{"compound": "amorphous In-Ga oxide (In:Ga = 1:1)", "system": "O atom (bonded to 1 In and 2 Ga at 1.90 to 2.30 Å), defect-free, quenched sample 8", "method": "r²SCAN with semicore states", "remark": "such values missed their lab check; a learned potential made the glass", "¹⁷O quadrupole coupling C_Q (eQV_zz/h) [MHz]": 5.19}
{"compound": "Rh(111) (clean surface)", "system": "Cl atom (bonded to Si, and to Rh of the surface; one of 2 alike) of intact adsorbed SiMe2Cl2, areal coverage of 1.01 per square nanometer", "method": "r²SCAN ΔSCF on r²SCAN+rVV10 geometries", "remark": "not checked against measurements; at best metastable, as a reacted form is lower", "core-level Cl 2p3/2 binding-energy shift (relative to Cl bonded to Si in gaseous SiMe2Cl2, after adding the adsorbate-free surface's work function) [eV]": -0.52, "initial-state part of the Cl 2p3/2 shift (relative to Cl bonded to Si in gaseous SiMe2Cl2, after adding the adsorbate-free surface's work function) [eV]": 1.95, "final-state (screening) part of the Cl 2p3/2 shift (relative to Cl bonded to Si in gaseous SiMe2Cl2, after adding the adsorbate-free surface's work function) [eV]": -2.47}
{"compound": "diffusion of the pair of substitutional Si and a vacancy on Ni sites along the Σ3 (112)[1-10] symmetric tilt grain boundary in CsCl-type NiAl", "method": "PBEsol", "remark": "not checked against measurements; the defect's lowest form includes an antisite, and might come apart; a path might leave an antisite behind; a lower path may exist", "migration barrier along [1-10] [eV]": 2.21, "migration barrier along [11-1] [eV]": 2.66, "migration barrier along the easiest direction, referenced to bulk [eV]": -0.17, "migration barrier in the easiest direction minus the bulk's, plus the segregation energy [eV]": -0.88}
{"compound": "anatase titanium dioxide", "space_group": "I41/amd, #141", "system": "Y-on-Ti substitution (YTi)", "method": "HSE06", "remark": "the host's gap is unsure; not checked against measurements", "(+2/+1) double donor level above the valence band [eV]": 0.88, "(+2/+1) double donor level below the conduction band [eV]": 2.79, "(+1/-1) transition level above the valence band [eV]": 1.11, "(+1/-1) transition level below the conduction band [eV]": 2.57}
{"compound": "amorphous In-Ga-Zn oxide (In:Ga:Zn = 3:2:1)", "system": "In atom (bonded to 5 O at 2.06 to 2.20 Å) (the lower in coupling of 2 such), defect-free, quenched sample 8", "method": "LAK on r²SCAN geometries", "remark": "such values missed their lab check, which had only other elements; a learned potential made the glass; the sign means little, as η is near 1", "C_Q(¹¹⁵In) [MHz]": 173}
{"compound": "polar orthorhombic (Pca21) HfO2 with Ca on 3.12% of the cation sites and W on 3.12% of the cation sites", "system": "stress-free, one quasi-random Hf30CaWO64 cell, single domain, axis 1 the long one and 3 along the polarization as counted from fluorite", "method": "PBEsol", "remark": "not checked against measurements", "elastic stiffness constant C11 [GPa]": 363, "elastic stiffness constant C22 [GPa]": 384, "elastic stiffness constant C33 [GPa]": 373, "elastic stiffness constant C23 [GPa]": 127, "elastic stiffness constant C13 [GPa]": 110, "elastic stiffness constant C12 [GPa]": 142}
{"compound": "clean monoclinic HfO2(-111) slab", "system": "O atom (bonded to H and O; donating an H bond to O) of intact adsorbed H2O2, areal coverage of 0.76 per square nanometer", "method": "r²SCAN on r²SCAN+rVV10 geometries", "remark": "at best metastable, as a reacted form is lower; less sure, as electrons probably drifted into a level that the hole pulls down", "Bader atomic charge q(O) in the core-hole final state, hole charge counted [e]": -0.38, "change in adsorbate Bader electron population from the ground state to the core-hole state (overestimates electron transfer)": 0.35}
{"compound": "HfSiO4", "space_group": "I41/amd", "system": "Ti on Hf's site next to interstitial H, charge 0, spin 1/2, about C1 symmetry, nucleus: Si with 4 O at 1.60 to 1.69 Å, 3.86 Å from the atom with the most spin", "method": "r²SCAN on HSE06 geometries", "remark": "the isotropic part lacks core polarization", "²⁹Si a_iso [MHz]": -2.09, "A_dip(²⁹Si) (A∥ = A_iso + 2A_dip) [MHz]": -0.36}
{"compound": "bilayer α-In2Se3-type In2S3 with both fourfold sides at the interface, sliding from AcBbA BcCaB to AcBbA CaAbC stacking", "system": "compressive normal stress of 1 GPa across the layers, letters run bottom to top, capital letters denote anions", "method": "rev-vdW-DF2", "remark": "the same calculation in r2SCAN+rVV10 missed its lab check; a layer's own planes slip at some shifts, so it may keep its form only by symmetry", "FK-model width of a shear domain boundary [nm]": 2.89}
{"compound": "additional tantalum atom in the amorphous Si3N4 matrix", "system": "q = 0, average of the lowest-energy sites of the cells", "method": "DD-PBE0 on r²SCAN geometries", "remark": "not checked against measurements; a learned potential made the glass; the guest binds to a flaw of the glass in some cells; charge or spin leaves the guest in some cells", "E_sol vs. isolated Ta atom [eV]": -6.07}
{"compound": "near-interfacial V_O defect containing 2 added H atoms, a-ZrO2 on a-SiO2", "system": "a-ZrO2 side of interface 1, d = 0.3 Å", "method": "HSE06", "remark": "one site in one model; this method missed its lab check", "isotropic HFCC (91Zr) of the atom with the largest spin population, charge state +1 [MHz]": 34.3}
{"compound": "rutile tin dioxide", "system": "Ca-on-Sn substitution (CaSn), total spin moment of 1 μB in the -1 charge state and 0 μB in the -2 charge state", "method": "DD-r²SCAN", "remark": "such values missed their lab check", "vertical emission energy for radiative capture of an electron by the defect in charge state -1 [eV]": 0.81, "vertical absorption energy for exciting an electron from the defect at charge -2 to the conduction band [eV]": 3.30, "vertical photoluminescence energy for hole capture at charge -2 [eV]": 0.69, "vertical optical ionization energy, hole to the valence band, initial charge state -1 [eV]": 3.18}
{"compound": "interstitial oxygen near the interface between amorphous HfO2 and the underlying amorphous In2O3", "system": "at a depth of 5.0 Å in amorphous In2O3 from interface 2, bonded to 2 In + 1 O for q = +2 and to 3 In for q = -2", "method": "HSE06", "remark": "one site in one model; includes a wider rearrangement of the stack; the defect moves or rebonds away from this site; not converged with the cell's size; its depth differs with its charge; this method missed its lab check", "effective correlation energy U_eff at charge state +1 [eV]": -1.12, "effective correlation energy U_eff at charge state 0 [eV]": 1.77}
{"compound": "Rh(CH3O)Cl2···CH3OH precursor complex on the gas-phase protolysis pathway to Rh(CH3O)2Cl + HCl", "system": "in the singlet electronic state", "method": "ωB97X-D3(BJ)", "molar entropy at 298 K and 1 bar referenced to the isolated reactants [J/(mol K)]": -166.9, "Hirshfeld fragment charge (first reactant) [e]": -0.17}
{"compound": "w-aluminum nitride", "system": "Ga–Y complex (GaAl–YAl), charge +1, spin 1/2, about C1 symmetry, nucleus: Y with 5 N at 2.14 to 2.85 Å, part of the defect, 2.2 Å from the atom with the most spin", "method": "HSE06", "remark": "the isotropic part lacks core polarization", "smallest-magnitude principal component of A(⁸⁹Y) [MHz]": -3.29, "intermediate-magnitude principal value of the ⁸⁹Y hyperfine tensor [MHz]": -3.77, "largest-magnitude principal component of A(⁸⁹Y) [MHz]": -43.7}
{"compound": "amorphous gallium-zinc oxide (5:1 Ga:Zn)", "system": "O atom (bonded to 2 Ga and 1 Zn; 2.06 Å from the defect) at interstitial H (charge +1; as a hydroxyl; nearest metals Ga at 2.4 Å, Zn at 2.5 Å, Ga at 3.0 Å, Ga at 3.1 Å and Ga at 3.2 Å)", "method": "LAK on r²SCAN geometries", "remark": "such values missed their lab check; a learned potential made the glass", "¹⁷O quadrupole coupling C_Q (eQV_zz/h) [MHz]": 3.30}